Q: What does r2SCAN give for orthorhombic ZrFe in Cmcm?
A: The mean atomic volume is 17.5 Å³/atom.

Q: What does r2SCAN give for monoclinic Cu₇Zn₇In in P2₁/m (spin polarization neglected)?
A: The mean atomic volume is 13.4 Å³/atom.

Q: What does r2SCAN give for orthorhombic ZnSc₂S₄ in Imma?
A: The mean atomic volume is 19.9 Å³/atom.

Task: estimate the r2SCAN result for Mn3Co4Ge6 in Cmm2.
Answer: mean atomic volume 13.3 Å³/atom

Q: What does r2SCAN give for hexagonal La₃CuO₅ in P6₃/mmc?
A: The mean atomic volume is 17.2 Å³/atom.

Task: estimate the r2SCAN result for Nb2V4O9 in P3c1.
Answer: mean atomic volume 10.8 Å³/atom

Task: estimate the r2SCAN result for orthorhombic ScRhCu₂ in Pma2 (spin polarization neglected).
Answer: mean atomic volume 14.1 Å³/atom

Task: estimate the r2SCAN result for Ni9Ge in Amm2.
Answer: mean atomic volume 10.8 Å³/atom

Q: What does r²SCAN+U give for trigonal Cu₃VO₃ in P3̄1m?
A: The mean atomic volume is 11.2 Å³/atom.

Task: estimate the r2SCAN result for cubic Pb₂AlOsO₆ in Fm3̄m.
Answer: mean atomic volume 11.8 Å³/atom

Q: What does r²SCAN+rVV10 give for MnSb2Se5 in Cc?
A: The mean atomic volume is 26.8 Å³/atom.

Q: What does r²SCAN+rVV10 give for Nb2Se5 in C2/m?
A: The mean atomic volume is 22.9 Å³/atom.